DFT-r2SCAN gives the N_{O}–Zn_{i} pair in wurtzite zinc oxide in P6_3mc (charge +1, atom: Zn with 4 O at 1.92 to 2.32 Å, 1 N at 2.03 Å and 5 Zn at 2.42 to 2.72 Å, part of the defect) a Bader charge of Zn (ground state) of 1.16 e and a change in the Bader charge of Zn (from the perfect crystal) of -0.11 e.
r2SCAN on r2SCAN+rVV10 geometries gives a surface Zn atom (bonded to 3 O, and to Cl of the adsorbate; 1.6 Å below the adsorbate-free surface's top heavy atom; one of 2 alike) beside reacted MoO2Cl2 (split into ClMoO2 (on Ga and O) and Cl (on Zn)) on bare amorphous InGaZnO4 (coverage 0.86 per nm²) (remark: one small patch, and a learned potential made the glass; other products may be lower) a Bader charge of Zn (ground state) of 1.28 e, a Bader charge of Zn (with the core hole, counting its charge) of 1.86 e and a range of the initial-state Zn 2p3/2 shifts over the like atoms (highest less lowest) of 0.14 eV.